Computed values

orthorhombic GeSi$_2$N$_4$ (space group Pnma); DFT-r2SCAN; volumetric mass density: 3.87 g/cm³; atomization energy per atom: 5.43 eV atom⁻¹
Ni3InIO8 (space group P-1); r²SCAN+U; E$_f$: -0.81 eV atom⁻¹